Compound & Space group & System & Functional & Result \\
\hline
CdBe2Se3 & Fdd2, orthorhombic & - & r2SCAN meta-GGA & powder SHG coefficient 8.93 pm/V; largest second-harmonic generation d coefficient for all-parallel polarisations 12.4 pm/V; Miller's rule coefficient Δ 0.073 pm/V \\
Ag2Ga2GeO6 & C2/m, monoclinic & at 300 K & r2SCAN meta-GGA & median MFP of heat-carrying phonons 65 nm; median velocity of the phonons responsible for heat conduction 3.9 km s⁻¹; median lifetime of the phonons responsible for heat conduction 19 ps \\